Computed values

LaSb5O12 (10-14) (space group #166), half a layer of Sb termination above SbO, from the bulk band edges by HSE06 => ionization potential 7.38 eV
CuNbO3 (110) (space group #12), O termination above O and Cu, from the bulk band edges by HSE06 => ionization potential 6.59 eV
barium pyrosulfate (101) (space group #2), O termination above O, from the bulk band edges by HSE06 => ionization potential 9.03 eV
CdBeTe2 (100) (space group #26), BeTe termination above CdTe, from the bulk band edges by HSE06 => ionization potential 5.54 eV
SrFe(PO4)F2 (001) (space group #14), O termination above O (out of SrPO), F, SrP (out of SrPO) and O2F, from the bulk band edges by r2SCAN+U => ionization potential 7.58 eV
BaCaCoN2 (010) (space group #12), BaCaCoN2 termination above BaCaCoN2, from the bulk band edges by r²SCAN => ionization potential 2.81 eV
V2Fe3Ge2 (01-15) (space group #160), Ge termination above Fe and V, from the bulk band edges by r²SCAN => ionization potential 4.86 eV
C6H6Cl2FeN2S2 (100) (space group #15), H termination above C, from the bulk band edges by HSE06 => ionization potential 4.15 eV
CuCrZrS4 (110) (space group #74), half a layer of Cu termination above S, from the bulk band edges by r²SCAN => ionization potential 5.39 eV
LiPdGaF6 (10-10) (space group #163), LiF2 (out of LiGaF4) termination above GaF2 (out of LiGaF4) and Pd2F4, from the bulk band edges by r²SCAN => ionization potential 8.07 eV
BaBi2F8 (space group C2/m), (001) surface, ending in half a plane of BaF2 over F, from the bulk band edges by r²SCAN => ionization potential 6.76 eV
AlTa2O6 (001) (space group #136), TaO2 termination above AlO2, from the bulk band edges by r²SCAN => ionization potential 5.11 eV